crystal; case; theory; remark; result
vapor-phase conversion of TiCl4 and SiCl3 into TiCl3 and SiCl4 by an abstraction mechanism; -; transition-state theory with Eckart tunneling on ωB97M-V//ωB97X-D3(BJ); "not checked against measurements; overstated, as the saddle lies below the reactants"; "log10 of the reaction probability per collision (100 °C, high-pressure limit) -5.0; log10 of the reaction probability per collision (200 °C, high-pressure limit) -5.2; log10 of the reaction probability per collision (300 °C, high-pressure limit) -5.3; log10 of the reaction probability per collision (400 °C, high-pressure limit) -5.4"
β-Si3N4(0001) with 6.0 × 10¹⁴ cm⁻² OH and 6.0 × 10¹⁴ cm⁻² NH; reaction O-H* + Hf(NEtMe)4 → O-Hf(NEtMe)3* + HNEtMe (Hf(NEtMe)4 = tetrakis(ethylmethylamido)hafnium), in-plane cell area 1.50 nm², pressure of the gas 10 Pa; transition-state theory on ωB97M-V//r2SCAN+rVV10; "r2SCAN+rVV10 missed its lab check on sticking probabilities; an upper limit; no saddle was found; the slab has a lower form"; log10 of the reaction probability per collision (250 °C) 0.0
gas-phase negative ion formation via e⁻ + ReO2Cl2 → ReOCl2⁻ + O; -; ωB97M-V//ωB97X-D3(BJ); not checked against measurements; thermochemical threshold energy at 0 K 3.46 eV
amorphous In-Zn oxide (In:Zn = 1:1); hydroxyl's O at an O vacancy holding two H (charge +2); LAK on r2SCAN geometries; "such values missed their lab check; a learned potential made the glass; some sites aren't minima in HSE06"; "size of the quadrupole coupling C_Q of ¹⁷O (mean over 4 sites) 5.27 MHz; size of the quadrupole coupling C_Q of ¹⁷O (lowest of 4 sites) 4.24 MHz; size of the quadrupole coupling C_Q of ¹⁷O (highest of 4 sites) 5.95 MHz; scatter (1σ) of the size of the quadrupole coupling C_Q of ¹⁷O (over 4 sites) 0.81 MHz"
gas-phase dissociation InCl2(NHtBu)⁺ → InCl2⁺ + NHtBu; -; ωB97M-V//ωB97X-D3(BJ); "not checked against measurements; the ion is at best metastable"; dissociation energy at 0 K 2.52 eV
m-phase Hf0.25Zr0.75O2 (P21/c), uncompensated V_O site fraction 4.69%; no applied stress, one SQS realization with cell contents Zr24Hf8O61; r2SCAN+rVV10; -; "mean Born effective charge of Hf 5.41 e; mean Born effective charge of Zr 5.02 e; mean Born effective charge of O -2.68 e"
vapor-phase conversion of HfF4 and CH3 into HfF3 and CH3F by an abstraction mechanism; -; r2SCAN-D4//ωB97X-D3(BJ); "the same calculation in ωB97M-V missed its lab check on activation energies; the saddle lies below the separated products; strong spin-orbit coupling is left out"; activation enthalpy at 298 K (from separated reactants, doublet path) 190.5 kJ/mol
gas-phase dissociation Ru(allyl)I(CO)2 → Ru(allyl)(CO)2 + I; -; r2SCAN-D4//ωB97X-D3(BJ); not checked against measurements; bond dissociation energy at 0 K 2.25 eV